First-principles data

Calculations on a N(As)-Hᵢ pair in ZB GaAs (μ_tot(q = 0) = 1 μB, μ_tot(q = -1) = 0 μB, q = 0 in a metastable atomic configuration) with r2SCAN (remark: from an extrapolated curve; such values missed their lab check) yield a structural relaxation energy of the q = 0 state from the atomic positions of the q = -1 state of 0.76 eV. With HSE06, we obtain for a La(Al)-V(O) pair in sapphire (Al₂O₃) (spin magnetic moments of 1 and 0 μB in charge states +1 and 0, respectively) (remark: such values missed their lab check) a structural relaxation energy of the q = +1 state from the atomic positions of the q = 0 state of 1.44 eV, a Huang–Rhys factor S for relaxation in charge state +1 from the geometry of charge state 0 of 26, an effective phonon energy ħΩ in charge state +1, along the +1/0 configuration coordinate of 46 meV, a structural relaxation energy of the q = 0 state from the atomic positions of the q = +1 state of 1.40 eV, a Huang–Rhys factor S for relaxation in charge state 0 from the geometry of charge state +1 of 25 and an effective phonon energy ħΩ in charge state 0, along the +1/0 configuration coordinate of 47 meV. Calculations on an Al(Si)-Si(C) pair in 4H-SiC (on the quasi-cubic site of C and the quasi-cubic site of Si, net spin 1 μB at charge 0 and 0 μB at charge -1) with r2SCAN (remark: the pair isn't bound at some charges; such values missed their lab check) yield a structural relaxation energy of the q = 0 state from the atomic positions of the q = -1 state of 0.38 eV, a Huang–Rhys factor S for relaxation in charge state 0 from the geometry of charge state -1 of 6.8, an effective phonon energy ħΩ in charge state 0, along the 0/-1 configuration coordinate of 47 meV, a structural relaxation energy of the q = -1 state from the atomic positions of the q = 0 state of 0.41 eV, a Huang–Rhys factor S for relaxation in charge state -1 from the geometry of charge state 0 of 6.8 and an effective phonon energy ħΩ in charge state -1, along the 0/-1 configuration coordinate of 54 meV. Calculations on an As(Ge)-V(Ge) pair in diamond-cubic Ge (space group Fd-3m) (spin magnetic moments of 1 and 0 μB in charge states -2 and -3, respectively) with DD-r2SCAN (remark: less sure for a partly filled level; depends on the cell's size; such values missed their lab check) yield a structural relaxation energy of the q = -2 state from the atomic positions of the q = -3 state of 0.04 eV, a Huang–Rhys factor S for relaxation in charge state -2 from the geometry of charge state -3 of 3.4, an effective phonon energy ħΩ in charge state -2, along the -2/-3 configuration coordinate of 13 meV, a structural relaxation energy of the q = -3 state from the atomic positions of the q = -2 state of 0.05 eV, a Huang–Rhys factor S for relaxation in charge state -3 from the geometry of charge state -2 of 3.7 and an effective phonon energy ħΩ in charge state -3, along the -2/-3 configuration coordinate of 14 meV. With DD-r2SCAN, we obtain for a Ni(Y) center in C-type Y₂O₃ (Y site with 6 O ligands, mean bond length 2.28 Å, net spin moment 2 μB when the charge is -1 and 1 μB when it is -2, metastable geometry at charge -2) (remark: such values missed their lab check) a structural relaxation energy of the q = -1 state from the atomic positions of the q = -2 state of 2.09 eV. With DD-r2SCAN, we obtain for a Mn(Ga)-V(N) pair in wurtzite GaN (space group P6₃mc) (spin magnetic moments of 5 and 4 μB in charge states 0 and -1, respectively) (remark: such values missed their lab check) a structural relaxation energy of the q = 0 state from the atomic positions of the q = -1 state of 0.74 eV, a Huang–Rhys factor S for relaxation in charge state 0 from the geometry of charge state -1 of 26, an effective phonon energy ħΩ in charge state 0, along the 0/-1 configuration coordinate of 24 meV, a structural relaxation energy of the q = -1 state from the atomic positions of the q = 0 state of 0.72 eV, a Huang–Rhys factor S for relaxation in charge state -1 from the geometry of charge state 0 of 24 and an effective phonon energy ħΩ in charge state -1, along the 0/-1 configuration coordinate of 26 meV. Calculations on a B(Ge) center in quartz-type GeO₂ (spin magnetic moments of 1 and 0 μB in charge states 0 and -1, respectively) with HISS (remark: such values missed their lab check) yield a structural relaxation energy of the q = 0 state from the atomic positions of the q = -1 state of 1.60 eV and a structural relaxation energy of the q = -1 state from the atomic positions of the q = 0 state of 2.39 eV. Calculations on a Mg(Si)-Si(N) pair in β-Si₃N₄ (N site surrounded by 3 Si atoms averaging 1.74 Å away, m_tot(q = +3) = 0 μB, m_tot(q = +2) = 1 μB) with r2SCAN (remark: it has rearranged away from the named sites; such values missed their lab check) yield a structural relaxation energy of the q = +3 state from the atomic positions of the q = +2 state of 0.94 eV and a structural relaxation energy of the q = +2 state from the atomic positions of the q = +3 state of 1.03 eV.